Calculated properties

Compound, Space group, Case, Functional, Remark, Result
La3AgO6, P2/m, "La vacancy, site 2n at 0.39 0.5 0.23", HSE06, further charges may be stable, (0/1+) level relative to the valence band maximum 0.79 eV; (0/1+) level's depth below the conduction band minimum 1.67 eV; (1-/0) level relative to the valence band maximum 1.58 eV; (1-/0) level's depth below the conduction band minimum 0.89 eV; (3-/1-) level relative to the valence band maximum 1.93 eV; (3-/1-) level's depth below the conduction band minimum 0.54 eV
CaCo₂F₆, "P3̄1m, no. 162", "(101̄1) slab, F-terminated, with F and Co beneath, from the bulk band edges", r2SCAN+U, -, E_vac − E_CBM 2.97 eV